Simulation summary

Ru(10$\bar{1}$0) + 4.4 F nm⁻² (terrace), etch step *RuF4 + *F → RuF5(g) (the Ru is an adatom, and takes F from the terrace), simulation cell with a 0.92 nm² cross-section parallel to the surface / r2SCAN+rVV10 (remark: not checked against measurements; a structure isn't fully relaxed; its electronic state is in doubt; other bonds change too; r2SCAN+rVV10's magnetism here may be an artefact; the open-shell product is less sure) / ΔE$_{r}$ for forming the separated products 6.01 eV / E$_{des}$ (from the most stable adsorbed form found) 5.48 eV
c-indium sesquioxide, Se dopant on an O site (Se$_\text{O}$), total magnetization (μB): 1 for q = +1, 0 for q = 0 / HISS (remark: one charge is never the lowest (negative U)) / mass-weighted displacement ΔQ between charge states +1 and 0 4.96 amu^½ Å / largest atom displacement on changing charge state, +1/0 0.39 Å
the reaction Al(hfac)(CH3)2* → Al(hfac)(CH3)* + CH3* on Al/Cu-terminated η2-CuAl(001) (axes b < c < a), hfac: hexafluoroacetylacetonate / r2SCAN+rVV10//rev-vdW-DF2 (remark: the same calculation in rev-vdW-DF2 missed its lab check) / transition-state energy relative to the adsorbed reactant 0.59 eV / transition-state level on the energy profile, with the gas-phase reactant as zero -2.46 eV
interstitial C near the interface of SiO2 on the polar faces of 4H-SiC (model 3), 3.6 Å into the 4H-SiC from interface 2, the C face, (000-1), of 4H-SiC against SiO2, bonded to 1 C + 3 Si at charge +2, bonded to 1 C + 3 Si at charge -2 / r2SCAN (remark: one site in one model; includes a wider rearrangement of the stack; not converged with the cell's size; its depth differs with its charge; the same calculation in HSE06 missed its lab check) / effective correlation energy U_eff at charge state -1 0.87 eV
4H-carborundum, Re dopant on a C site (Re$_\text{C}$), 4H structure, rhenium relaxes away from the quasi-cubic carbon site, net charge +3, 1 × 10^20 defects/cm^3, ignoring scattering by free carriers / PBEsol (partly with r2SCAN force constants) + T-matrix and Boltzmann transport (remark: the same calculation in r2SCAN missed its lab check on dopants that give free carriers; from a small supercell, whose images affect the defect strongly) / average inverse relaxation time for phonon-defect scattering at 2 THz (mass term only) 5.4 ns⁻¹ / average inverse relaxation time for phonon-defect scattering at 3 THz (mass term only) 79 ns⁻¹ / average inverse relaxation time for phonon-defect scattering at 4 THz (mass term only) 790 ns⁻¹ / average inverse relaxation time for phonon-defect scattering at 6 THz (mass term only) 120 ns⁻¹ / average inverse relaxation time for phonon-defect scattering at 8 THz (mass term only) 60 ns⁻¹ / average inverse relaxation time for phonon-defect scattering at 12 THz (mass term only) 87 ns⁻¹
β-Si3N4(0001) with 6.0 NH2 and 6.0 NH per nm², reaction N-Zr(C5H5)(NMe2)2* + N2H4 → N-Zr(C5H5)(NMe2)(NHNH2)* + HNMe2 (co-reactant's ligand exchange; following N-H* + ZrCp(NMe2)3 → N-Zr(C5H5)(NMe2)2* + HNMe2; the grafted Zr is bonded to one NH of the surface), 1.50 nm² cell / transition-state theory on RPBE//r2SCAN+rVV10 (remark: r2SCAN+rVV10 missed its lab check on barriers) / log_10 r for barrier crossing from the gas phase (r in s⁻¹ per unoccupied site, p = 1 Torr, T = 100 °C) -12.7 / log_10 r for barrier crossing from the gas phase (r in s⁻¹ per unoccupied site, p = 1 Torr, T = 200 °C) -9.7 / log_10 r for barrier crossing from the gas phase (r in s⁻¹ per unoccupied site, p = 1 Torr, T = 300 °C) -7.7 / log_10 r for barrier crossing from the gas phase (r in s⁻¹ per unoccupied site, p = 1 Torr, T = 400 °C) -6.2
amorphous Ga-Zn mixed oxide with a molar Ga-to-Zn ratio of 1:1, Zn atom (bonded to 5 O at 1.98 to 2.35 Å), pristine, quenched model 5 / r2SCAN (remark: such values missed their lab check; a learned potential made the glass) / zinc-67 quadrupolar coupling C_Q -22.8 MHz / EFG asymmetry parameter η 0.28
ferroelectric o-phase (Pca21) HfO$_{2}$ (001) layer between two grounded Mo (110) contacts, 8 cation planes thick, bcc Mo strained to fit the film, abrupt single-domain model, polarization counted from cubic fluorite, with 1/2 O removed for each outermost cation at its top interface, polarized away from the top interface / RPBE on r2SCAN+rVV10 geometries (remark: the same calculation in HSE06 missed its lab check) / φ$_{Bn}$ at the interface where P points from the electrode into the film 1.57 eV / E$_{C}$ − E$_{F}$ at the interface that the polarisation points towards 2.32 eV / hole barrier height for polarization directed away from the interface 3.03 eV / p-type SBH (polarization into the interface) 2.27 eV
gallium(III) nitride, complex of an Al dopant on a Ga site and a Zn dopant on a Ga site (Al$_\text{Ga}$–Zn$_\text{Ga}$), total magnetization (μB): 1 for q = 0, 0 for q = -1 / HISS + one-dimensional multiphonon theory with HSE06 coupling (remark: from an extrapolated curve; other routes probably dominate; such values missed their lab check badly, and real capture can be far faster) / direct NMP hole capture cross section, 300 K, charge state -1 1.3e-15 cm²
InGaZnO$_{4}$ (amorphous), O atom (bonded to 1 In and 2 Ga; 2.45 Å from the defect) at an O vacancy with one H 3.4 Å away (charge -1; as H on metal; the missing O was bonded to 3 In and 1 Ga; the metals nearest to the vacant site are Ga at 1.5 Å, Zn at 1.9 Å, Ga at 2.2 Å, Zn at 3.2 Å and Ga at 3.3 Å) / LAK on r2SCAN geometries (remark: such values missed their lab check; a learned potential made the glass; metals trap two of the electrons, and in HSE06 such forms are almost never as stable as charge +1) / oxygen-17 quadrupolar coupling C_Q 5.86 MHz
amorphous Ga-Zn mixed oxide with a molar Ga-to-Zn ratio of 5:1, O atom (bonded to 4 Ga; 2.62 Å from the defect) at an O vacancy holding one H (charge +1; as H on metal; the missing O was bonded to 3 Ga; nearest metals Ga at 1.8 Å, Ga at 1.8 Å, Ga at 2.0 Å, Zn at 2.9 Å and Ga at 3.0 Å) / r2SCAN (remark: such values missed their lab check; a learned potential made the glass; the sign means little, as η is near 1) / oxygen-17 quadrupolar coupling C_Q -2.33 MHz / EFG asymmetry parameter η 1
baddeleyite (zirconium oxide), Ir dopant on a Zr site (Ir$_\text{Zr}$), charge +3, spin 2, about C1 symmetry, nucleus: O with 1 Ir at 1.98 Å and 3 Zr at 2.21 to 2.46 Å, 1.98 Å from the atom with the most spin / DD-PBE0 on HSE06 geometries / ¹⁷O Fermi contact term -3.36 MHz / A$_{dip}$(¹⁷O) (A∥ = A$_{iso}$ + 2A_dip) -2.91 MHz / eQV_zz/h at the ¹⁷O nucleus -4.75 MHz / Voronoi atomic spin population ρ 0.140 electrons
divanadium nitride [No. 162], In dopant on a vanadium site (In$_\text{V}$), rich limits from the elemental reference phases or the onset of spontaneous vacancy formation, neglecting secondary compound phases / optB86b-vdW on r2SCAN geometries (remark: not checked against measurements) / solution energy of In under V-rich conditions, relative to bulk In 4.22 eV / solution energy of In under N-rich conditions, relative to bulk In 2.58 eV
alpha-aluminium oxide [No. 167], Au dopant on an Al site (Au$_\text{Al}$), total magnetization (μB): 1 for q = +1, 2 for q = 0 / r2SCAN (remark: this method missed its lab check) / (1+/0) donor level above the valence band 1.84 eV / (1+/0) donor level below the conduction band 5.31 eV
a shorted capacitor of tetragonal (P4mm) PbTiO3 (001) between Ag(001) electrodes, 16 cation planes thick, ending in TiO2 below and PbO above, fcc Ag strained to fit the film, abrupt single-domain model, polarized toward the top interface / TASK on r2SCAN+rVV10 geometries (remark: the same calculation in HSE06 missed its lab check; the electrode is strained by up to 5.0%; sensitive to the k-mesh; a band edge is near the Fermi level in r2SCAN+rVV10, so carriers may spill into the film) / φ$_{Bn}$ at the interface where P points from the electrode into the film 1.29 eV / E$_{C}$ − E$_{F}$ at the interface that the polarisation points towards 0.18 eV / hole barrier height for polarization directed away from the interface 1.22 eV / p-type SBH (polarization into the interface) 2.33 eV
reaction Ni(CH2CHCH2)(Cp)* → Ni(CH2CHCH2)* + (Cp)* on Ni/Si-terminated NiSi(111) precovered with 2.6 H per nm², 1.16 nm² of surface per periodic cell / optB88-vdW//rev-vdW-DF2 (remark: the same calculation in rev-vdW-DF2 missed its lab check on clean surfaces' barriers; the layer rearranges into a higher form than its reference, and a lower one may exist; the barrier may be too high, as the path starts above the reactants' lowest state; DFT didn't follow the whole path) / transition-state energy relative to the adsorbed reactant 0.59 eV
amorphous indium gallium zinc oxide with an atomic ratio of In:Ga:Zn = 3:1:1, O atom (neighbours Ga at 1.77 Å (which has 5 O), Ga at 1.82 Å (5 O); 2.56 Å from the defect) at interstitial H (charge -1; as H on metal; nearest metals In at 1.8 Å, In at 2.2 Å, In at 2.8 Å, Ga at 3.6 Å and In at 3.6 Å) / HSE06 ΔSCF on r2SCAN geometries (remark: not checked against measurements; a learned potential made the glass; the structure isn't a minimum in HSE06; usually not the lowest form at this charge; includes a lasting rearrangement of the glass; without the cell's charged background, about 0.2 eV higher per unit of positive charge) / O 1s BE shift vs. mean O BE of the defect-free film -1.07 eV
NH$_{3}$* dissociation to NH$_{2}$* + H* on F/Rh(111) with 11.9 F atoms/nm², 1.01 nm² of surface per periodic cell / r2SCAN+rVV10//rev-vdW-DF2 (remark: the same calculation in rev-vdW-DF2 missed its lab check on clean surfaces' barriers; the layer rearranges into a higher form than its reference, and a lower one may exist; the slab's lower magnetic state isn't used) / reverse activation energy relative to the separately adsorbed products 0.54 eV
bulk ZnF2 [P42/mnm], etch reaction ZnF2(s) + THF(g) → ZnF2(THF)(g) / ωB97M-V//r2SCAN+rVV10 (remark: only r2SCAN+rVV10 has a lab check's verdict) / overall reaction energy per atom removed 1.87 eV
clean Si(100)-p(2×2) asymmetric-dimer surface after addition of 10.2 Cl/nm², one impact of a neutral 15 eV Ar atom, normal-incidence trajectory, lateral offset 1.55 Å from Cl (0.7 Å below top) and 1.81 Å from Cl (1.9 Å below top), T = 0 K, depths from the top host atom (positive into the slab) / r2SCAN molecular dynamics (remark: the total energy wasn't well conserved; one trajectory, not a mean) / PE gain (t = 1.3 fs) -0.02 eV / PE gain (t = 8.9 fs) 0.04 eV / PE gain (t = 16.6 fs) 0.59 eV / PE gain (t = 24.6 fs) 2.61 eV / PE gain (t = 29.9 fs) 3.85 eV / PE gain (t = 33.6 fs) 3.86 eV
removal of the dimethylacetamidinate ligand from Sn(OH)(Me-amd) in the gas phase, leaving Sn(OH), Me-amd: N,N'-dimethylacetamidinato / CCSD(T)//ωB97X-D3(BJ) (remark: not checked against measurements) / dissociation energy at 0 K 3.59 eV
clean GaAs(110) surface after uptake of 4.4 F atoms/nm², removal of one surface atom as GaF3(g), simulation cell with a 1.35 nm² cross-section parallel to the surface / HSE06//r2SCAN+rVV10 (remark: not checked against measurements; a rebuilt layer, which a real surface needn't reach; an upper bound) / minimum removal energy over the sites sampled, any ligands coming from the surface 3.07 eV
c-boron monophosphide, Ir dopant on a B site (Ir$_\text{B}$) / DD-RSH-CAM (remark: spin-orbit coupling matters here, and is left out; less sure for a partly filled d or f shell; a charge may not be stable) / (0/1−) acceptor level above the valence band 1.87 eV / (0/1−) acceptor level below the conduction band 0.09 eV
aluminium nitride, complex of a Hf dopant on an Al site and a Si dopant on an Al site (Hf$_\text{Al}$–Si$_\text{Al}$), charge -1, spin 1/2, about Cs symmetry, nucleus: Hf with 5 N at 2.00 to 2.93 Å and 1 Si at 2.58 Å, part of the defect and with the most spin / PBEsol on HSE06 geometries (remark: hardly checked against measurements for such a metal; the orbital term is left out, and may be large; the isotropic part lacks core polarization) / Hf-177 isotropic HFCC -7.23 MHz / ¹⁷⁷Hf anisotropic hyperfine parameter b (A∥ = a + 2b) -8.57 MHz